bare (001) surface of the monoclinic polymorph of ZrO2, ordered monolayer of the phosphonic acid C18H39O3P (R-PO(OH)2 → RPO3H* + H*, R = octadecyl, H* on a surface anion), 2.48 molecules per nm², 2 per cell by BEEF-vdW on rev-vdW-DF2 geometries (remark: not checked against measurements; the surface may rebuild to a lower form; protons moved, so the layer isn't quite the equation's product; includes a rearrangement of the surface) => reaction energy per molecule (from the uncoated surface and the gas, negative if favourable) -3.60 eV
clean TiN(100) surface, ordered monolayer of the phosphonic acid C6H6F9O3P (R-PO(OH)2 → RPO3H* + ½ H2, R = 1H,1H,2H,2H-perfluorohexyl), 3.2 molecules per nm², 2 per cell by optB88-vdW on rev-vdW-DF2 geometries (remark: not checked against measurements) => reaction energy per molecule (from the uncoated surface and the gas, negative if favourable) -3.87 eV